At the RPBE level, the trigonal Sc2Co3Ga(11-20) surface in P-3m1, #164 shows an adsorption energy of intact N2 (RPBE) of -1.14 eV. At the RPBE level, the hexagonal Mn2P(11-21) surface shows an adsorption energy of intact N2 (RPBE) of -0.47 eV. According to RPBE, the cubic La3GaO(100) surface in Pm-3m, #221 has an adsorption energy of intact N2 (RPBE) of -1.85 eV. At the RPBE level, the tetragonal VMnP(001) surface in P4/nmm, #129 shows an adsorption energy of intact N2 (RPBE) of -0.69 eV. At the RPBE level, the orthorhombic Y2OsPtAl2(011) surface in Pmc21, #26 shows an adsorption energy of intact N2 (RPBE) of -0.89 eV. According to RPBE, the (010) surface of Fe23B6 in Cmmm has an adsorption energy of intact N2 (RPBE) of -0.22 eV. At the RPBE level, the triclinic Ca6Lu4CoNi15GaSi3(100) surface in P-1, #2 shows an adsorption energy of intact N2 (RPBE) of -1.42 eV. At the RPBE level, the (10-12) surface of LaRuInH2 in P63/mmc shows an adsorption energy of intact N2 (RPBE) of -0.67 eV. According to RPBE, the orthorhombic ScNi4Ge(010) surface in Cmmm, #65 has an adsorption energy of intact N2 (RPBE) of -0.20 eV. At the RPBE level, the orthorhombic Sc2Co2NiSi(112) surface in Cmcm, #63 shows an adsorption energy of intact N2 (RPBE) of -0.95 eV. At the RPBE level, the orthorhombic Ta2TcB2(001) surface in Pmmn, #59 shows an adsorption energy of intact N2 (RPBE) of -1.15 eV. According to RPBE, the cubic ScNi4Sn(100) surface in F-43m, #216 has an adsorption energy of intact N2 (RPBE) of -0.26 eV. At the RPBE level, the orthorhombic Y3Ru2In(110) surface in Cmcm, #63 shows an adsorption energy of intact N2 (RPBE) of -0.93 eV. According to RPBE, the (021) surface of UHf3C4 in Cmmm has an adsorption energy of intact N2 (RPBE) of -0.13 eV.